Calculated properties

Crystal & Space group & Functional & Remark & Heat of formation [eV per atom] \\
\hline
Mn2Cr3AlSe8 & R-3m & HSE06 hybrid DFT & - & -0.98 \\
KCdSbCl6 & P312 & HSE06 hybrid DFT & - & -1.29 \\
NaAgAl2Se4 & I-4 & AM05 & doubtful: it includes the strain energy of another functional's geometry & -0.75 \\
LuAu4 & #87 & r2SCAN meta-GGA & - & -0.62 \\